DFT results

CrVO4-type gallium orthophosphate [Cmcm] by PBEsol -> bulk modulus 114 GPa
Ag3BrI2 [Imm2] by LDA -> bulk modulus 42 GPa
Mg3Y3PtAgAl [P-6] by MACE-MPA-0 (machine-learned potential) -> bulk modulus 60 GPa
Cd4AgAl3 intermetallic [P4/mmm] by r²SCAN -> bulk modulus 71 GPa
TaPtCoZn intermetallic [F-43m] by r²SCAN (remark: not the ground state) -> bulk modulus 208 GPa
Fe4Co4SiGe3 [Cm] by PET-OMat-S (machine-learned potential) -> bulk modulus 155 GPa
RuCu3Al4 intermetallic [Cmmm] by MACE-MPA-0 (machine-learned potential) -> bulk modulus 149 GPa
Li2SiSO6 [R3] by PBE0+SOC -> bulk modulus 120 GPa
BaMgPF [P4/nmm] by r2SCAN+rVV10 -> bulk modulus 54 GPa
calcium lead telluride (CaPbTe2) [P4/mmm] by HSE06 -> bulk modulus 41 GPa
LaBiCu2O4 [P-3m1] by GAM -> bulk modulus 90 GPa
potassium copper gold carbide (K2CuAuC4) [P4/mmm] by LDA -> bulk modulus 50 GPa
BaCrPO6 [P312] by MACE-MPA-0 (machine-learned potential) -> bulk modulus 105 GPa
CaCoAgSi2 [I-4m2], on the lattice of CaCoCuSi2 by HSE06 -> bulk modulus 145 GPa
cesium ytterbium bromide (CsYbBr3) [Pm-3m] by MACE-MPA-0 (machine-learned potential) -> bulk modulus 23 GPa
zirconium aluminum nitride (ZrAl2N) [Cmmm], cell parameters taken from ZrTi2N by PET-OMAD-S (machine-learned potential) -> bulk modulus 105 GPa
magnesium indium zirconium nitride (MgIn2ZrN4) [Pmm2] by PBEsol -> bulk modulus 147 GPa
Bi3O4At [P4/mmm] by PET-MAD-S 1.6 (machine-learned potential) -> bulk modulus 67 GPa
ordered In0.2Sc0.8N [I4/m] by r²SCAN -> bulk modulus 206 GPa
BaMnOsO6 [P312] by SevenNet-0 (machine-learned potential) -> bulk modulus 81 GPa
InAl4P4As [I-4] by PBEsol -> bulk modulus 80 GPa
V2Ti4C3N3 [P3m1] by PET-OMat-S (machine-learned potential) -> bulk modulus 266 GPa
lithium calcium iron oxide (LiCaFeO3) [C2] by rigid-ion Morse (force field) -> bulk modulus 117 GPa
Y6P3As2Bi [C2/m] by PET-OMat-S (machine-learned potential) -> bulk modulus 72 GPa